Calculated properties

crystal & system & method & remark & maximum of the total ionization cross section σ$_{ion}$(E) for electron collisions [Å²] \\
\hline
gaseous SiCl2I2 & name: dichlorodiiodosilane & binary-encounter-Bethe (BEB) theory on Hartree-Fock orbitals with an ωB97M-V threshold & this method missed its lab check & 18.2 \\